compound, space group, theory, result
Cs2PbGeO4, Pmmn, r2SCAN shifted to the HSE06 gap + spin-orbit coupling, long-wavelength refractive index 1.90; electronic dielectric constant 3.60; 589 nm refractive index 1.95; long-wavelength Δn 0.056; Δn at 589 nm 0.070; Vd 21
In2LaPb, "P4/mmm, #123", r2SCAN meta-GGA, formation energy from the elements -0.58 eV per atom
Cl6InMnPu, "P-31c, #163", r2SCAN+U, Mn–Cl nearest-neighbor distance 2.56 Å; Pu–Cl nearest-neighbor distance 2.74 Å; In–Cl nearest-neighbor distance 3.19 Å
Co8Fe2Rh, "C2/m, #12", r2SCAN meta-GGA, electric field gradient Vzz at Fe 1.00 ×10²¹ V/m²; ηQ(Fe) 0.42; electric field gradient Vzz at Rh -1.37 ×10²¹ V/m²; ηQ(Rh) 0.69
L10 PdAu, P4/mmm, r2SCAN meta-GGA, density of states at the Fermi level 0.48 per eV per atom
Sr2IrPt3Sn4, P-4m2, r2SCAN meta-GGA, Im ε_inter at ħω = 0.5 eV 53; Im ε_inter at ħω = 0.75 eV 43; Im ε_inter at ħω = 1 eV 39; Im ε_inter at ħω = 1.25 eV 31; Im ε_inter at ħω = 1.5 eV 23; Im ε_inter at ħω = 2 eV 13
BiBrO2Ra, "Cmcm, #63", r2SCAN + spin-orbit coupling, r2SCAN band gap with spin-orbit coupling 3.18 eV
Ga2Hf, "Imma, #74", r2SCAN meta-GGA, interband ε2 averaged over 800–2500 nm 40
Ba2LaNbO6, R-3, r2SCAN meta-GGA, Nb–O nearest-neighbor distance 2.00 Å; La–O nearest-neighbor distance 2.39 Å; Ba–O nearest-neighbor distance 2.71 Å
C4H5O2N3, "P2_1, #4", r2SCAN+rVV10, effective mass of electrons along the crystallographic b axis 1.6 m0; conduction-band effective mass along a 1.7 m0
Ag2MgSnTe4, "I-4, #82", r2SCAN+rVV10, centroid of the occupied Te 5s PDOS (E_VBM = 0) -11.16 eV; number of 5p electrons per tellurium atom in filled states 4.7; centroid of the occupied Te 5p PDOS (E_VBM = 0) -2.49 eV
AsClCs2F6, "R-3m, #166", r2SCAN meta-GGA, As–F nearest-neighbor distance 1.74 Å; Cs–F nearest-neighbor distance 3.18 Å; Cs–Cl nearest-neighbor distance 3.62 Å
Pt4Si2Y3, "C2/m, #12", r2SCAN meta-GGA, CIE L* 74; colour parameter a* 5; CIE b* 6; chroma C* 8
UNi2Al3, P6/mmm, r2SCAN meta-GGA, volume 15.7 Å³ per atom
BrCl4Ta, "P-1, #2", r2SCAN+rVV10, number of 5d electrons per tantalum atom in filled states 3.3; number of 4p electrons per bromine atom in filled states 5.3; centroid of the occupied Br 4p PDOS (E_VBM = 0) -1.58 eV; number of 3p electrons per chlorine atom in filled states 5.3; centroid of the occupied Cl 3p PDOS (E_VBM = 0) -2.06 eV
CCa2F2N2, "P-3m1, #164", r2SCAN meta-GGA, number of 2p electrons per carbon atom in filled states 1.9; centroid of the occupied C 2p PDOS (E_VBM = 0) -4.18 eV; number of 2p electrons per nitrogen atom in filled states 4.2; centroid of the occupied N 2p PDOS (E_VBM = 0) -2.53 eV; number of 2p electrons per fluorine atom in filled states 5.8; centroid of the occupied F 2p PDOS (E_VBM = 0) -4.27 eV